DFT results

| Formula | Case | Theory | Remark | ΔE_ads relative to the clean surface (positive = weaker adsorption) [eV] |
|---|---|---|---|---|
| NH2NH adsorbed on Mo(110) with a precoverage of 1.7 (CH3)3CN nm⁻² | A = 1.75 nm² | r2SCAN+rVV10//rev-vdW-DF2 | the same calculation in rev-vdW-DF2 missed its lab check on clean surfaces; the clean surface's cell may differ in width | 0.07 |